Simulation summary

[AM05] Zn3GaN (space group Pm-3m): electronic DOS in a window of about ±0.2 eV centered on the Fermi energy = 0.431 states/eV per atom
[PBE] HfTiGe₂ (space group Pmma, #51), +1% (001) biaxial strain: electronic DOS in a window of about ±0.2 eV centered on the Fermi energy = 0.496 states/eV per atom
[PBE] Au4Ag (space group C2/m), +1.5% uniaxial strain along [010]: electronic DOS in a window of about ±0.2 eV centered on the Fermi energy = 0.268 states/eV per atom
[LDA (VWN)] EuCd₂As₂ (space group P3̄m1, #164) (remark: doubtful): electronic DOS in a window of about ±0.2 eV centered on the Fermi energy = 0.195 states/eV per atom, spin polarization near the Fermi level = 81.99 %
[PBEsol] fcc calcium: electronic DOS in a window of about ±0.2 eV centered on the Fermi energy = 1.249 states/eV per atom, mean Fermi speed = 3.600 10⁵ m/s, G_VRH = 8.36 GPa, VRH Young's modulus = 21.74 GPa, single-crystal elastic constant C11 = 23.15 GPa, single-crystal elastic constant C12 = 15.73 GPa [experiment: shear modulus 7.36 GPa (fcc, 298 K, annealed), Young's modulus 20 GPa (fcc), C11 22.8 GPa (single crystal), C12 16 GPa (single crystal)]
[r2SCAN] Co₅Cu (space group P6̄2m, #189): electronic DOS in a window of about ±0.2 eV centered on the Fermi energy = 0.627 states/eV per atom, spin polarization near the Fermi level = -57.31 %, maximum site-projected spin moment = 1.791 Bohr magnetons
[WC] MnPtNi2 (space group Pmmm): electronic DOS in a window of about ±0.2 eV centered on the Fermi energy = 1.318 states/eV per atom, mean Fermi speed = 2.213 10⁵ m/s, spin polarization near the Fermi level = -8.36 %, maximum site-projected spin moment = 3.408 Bohr magnetons
[r2SCAN] MoReSe4 (space group P-6m2), at 1.5 GPa: electronic DOS in a window of about ±0.2 eV centered on the Fermi energy = 0.500 states/eV per atom
[PBEsol] InBP2 (space group P3m1), +2% uniaxial strain along [0001]: electronic DOS in a window of about ±0.2 eV centered on the Fermi energy = 0.184 states/eV per atom, mean Fermi speed = 4.173 10⁵ m/s, total energy per atom referenced to zero strain = 4.907 meV atom⁻¹, σ_uniaxial (tensile > 0) = 4.160 GPa
[r2SCAN] HfSnSe4 (space group P4/mmm): electronic DOS in a window of about ±0.2 eV centered on the Fermi energy = 0.547 states/eV per atom
[PBE] Be (space group P63/mmc), at 16 GPa: electronic DOS in a window of about ±0.2 eV centered on the Fermi energy = 0.054 states/eV per atom, Drude ħω_p (rms average over x, y and z) = 5.879 eV, intraband plasma frequency ωp (E ∥ ab) = 6.307 eV, ħω_p,c = 4.914 eV, orientationally averaged ρλ figure of merit = 18.43 10⁻¹⁶ Ω m², basal-plane ρλ = 16.35 10⁻¹⁶ Ω m²
[MS2] L12 TiPt₃, +1.2% (001) biaxial strain: electronic DOS in a window of about ±0.2 eV centered on the Fermi energy = 0.335 states/eV per atom, mean Fermi speed = 2.949 10⁵ m/s
[rev-vdW-DF2] GeSiCSn (space group Pmm2): electronic DOS in a window of about ±0.2 eV centered on the Fermi energy = 0.259 states/eV per atom, mean Fermi speed = 8.726 10⁵ m/s
[PBE] Ag2MnSi (space group Fm-3m): electronic DOS in a window of about ±0.2 eV centered on the Fermi energy = 0.330 states/eV per atom, mean Fermi speed = 6.660 10⁵ m/s, spin polarization near the Fermi level = -26.22 %, maximum site-projected spin moment = 3.779 Bohr magnetons
[PBEsol] CdZn₂PAs (space group P4mm, #99): electronic DOS in a window of about ±0.2 eV centered on the Fermi energy = 0.236 states/eV per atom
[LAK] Rh₂InGe₃ (space group Fmm2, #42): electronic DOS in a window of about ±0.2 eV centered on the Fermi energy = 0.418 states/eV per atom